Calculated properties

HgW2Se4 (P-3m1) by HSE => theoretical smallest direct band-gap energy Eg,dir 1.13 eV
Ca3Co4Ge4 (I-43m), double counting: fixed, bands: r2scan, kelvin: 600, wavelength: 5000 by r²SCAN+DMFT at 600 K with a fixed double counting, paramagnetic, from the conductivity under 0.5 eV => plasma energy from the DMFT conductivity integrated up to 0.5 eV 3.32 eV
Li3Ta3OS2F12 (Cc) by r²SCANh, of the electrons alone, at long wavelengths => birefringence δ 0.375, refractive index n 1.584
SrSn2Sb2 (0001) surface (R-3m) by r²SCAN+rVV10 => specific surface energy 0.35 J m⁻²
Pb7TiO16 (P-1), temperature: 300 by Boltzmann equation in PET-MAD, on a structure that the potential relaxed and DFT didn't => relative contribution of four-phonon processes to the scattering of heat-carrying modes at 300 K, from the Boltzmann transport equation with a machine-learned potential 5.3 %, κ-weighted median phonon MFP (MLIP, BTE, 300 K) 44.6 nm, lattice thermal conductivity κa at 300 K (Boltzmann transport, ML potential) 4.34 W/m·K, bb component of the lattice thermal conductivity tensor at 300 K (BTE with MLIP force constants) 3.61 W/m·K, κL,c(300 K) from MLIP + phonon BTE 4.54 W/m·K
Hg3ZnS4 (P-43m) by HSE => theoretical VBM–CBM gap 1.04 eV
RbPbF3 (R3c) by r²SCAN => incompressibility 30 GPa
Ca3Sc4O8 (001) surface (C2/m) by r²SCAN => specific surface energy 1.00 J m⁻²
SiO2 (R32), temperature: 600 by r²SCAN => lattice thermal conductivity along [001] at 600 K obtained by solving the BTE with r2SCAN force constants 3.89 W/m·K
ZrBr2 (R-3m) by HSE => theoretical smallest direct band-gap energy Eg,dir 1.84 eV
V7SbO20 (-112) surface (P1) by r²SCAN+rVV10 => specific surface energy 0.51 J m⁻²
Cu2CdSiO4 (I-42m) by r²SCAN => atomic volume 12.0 Å^3/atom